* GeInSSb (space group P3m1), on the lattice of InGeAsS: HSE06+D3(BJ) computed band gap 0.49 eV
* CdInSbSe (space group R3m), on the lattice of CdGaSbSe: GGA-PBEsol computed band gap 0.00 eV